Simulation summary

crystal  functional  remark  ΔE<sub>elec</sub> of reaction [eV]  reaction free energy ΔG(T = 200 °C, p<sub>i</sub> = 1 bar for each gas) [eV]  reaction free energy ΔG(T = 300 °C, p<sub>i</sub> = 1 bar for each gas) [eV]  reaction free energy ΔG(T = 400 °C, p<sub>i</sub> = 1 bar for each gas) [eV]
reaction CuI(g) → Cu(s) + 1/2 I2(g)  r²SCAN+rVV10//rev-vdW-DF2  this method missed its lab check, putting depositions too far uphill  -1.96  -1.49  -1.40  -1.30